Simulation summary

crystal, symmetry, system, method, remark, result
Cs2Co3SnF12, R-3m, -, PBE+U, -, cell length a 7.488 Å; unit-cell edge length c 19.50 Å
HfZr3S8, "P1, triclinic", -, PBE, -, cell length a 6.173 Å; b 6.387 Å; unit-cell edge length c 6.417 Å; density 4.720 g/cc; avg. NN distance r_NN 2.544 Å; minimum first-shell distance around Zr 2.496 Å
CaZn3O4, "Amm2, orthorhombic", -1% biaxial strain parallel to (010), r2SCAN, -, cell length a 3.348 Å; b 7.943 Å; unit-cell edge length c 8.174 Å; density 4.587 g/cc; avg. NN distance r_NN 1.978 Å; minimum first-shell distance around O 1.938 Å
KFe2S6, "Fd-3m, cubic", P = 8 GPa, PBE, not the ground state, cell length a 10.91 Å; density 3.511 g/cc; avg. NN distance r_NN 2.304 Å
Ag2NiSn, "P4/nmm, tetragonal", +2% biaxial strain parallel to (110), PBEsol, -, cell length a 4.149 Å; unit-cell edge length c 7.637 Å; density 9.939 g/cc; avg. NN distance r_NN 2.704 Å; minimum first-shell distance around Ni 2.611 Å; d_max from Ni to its first coordination shell 2.995 Å
Sc2AsPO8, "I-4m2, tetragonal", +1.5% biaxial strain parallel to (001), r2SCAN, -, cell length a 6.779 Å; unit-cell edge length c 5.918 Å; density 3.954 g/cc; avg. NN distance r_NN 1.713 Å; minimum first-shell distance around Sc 2.154 Å; d_max from Sc to its first coordination shell 2.314 Å
SrAl2HfO6, Imm2, -1.5% uniaxial strain along [100], PBE, -, cell length a 5.304 Å; b 7.562 Å; unit-cell edge length c 5.276 Å; density 6.530 g/cc; avg. NN distance r_NN 1.973 Å; minimum first-shell distance around Sr 2.316 Å
Na3SbO4, "P-43n, cubic", -1% biaxial strain parallel to (111), r2SCAN, -, cell length a 6.184 Å; density 3.579 g/cc; avg. NN distance r_NN 2.053 Å; minimum first-shell distance around Sb 1.891 Å; d_max from Sb to its first coordination shell 1.892 Å